{"formula": "HfF4(100) slab with one more HfF4 unit", "case": "reaction Hf(PMe3)* + 4 F* → HfF4(PMe3)(g) at the added Hf atom (originally bonded to 6 F), cell area 1.52 nm²", "xc": "rev-vdW-DF2//r²SCAN+rVV10", "remark": "not checked against measurements", "desorption energy of the etch product [eV]": 1.91}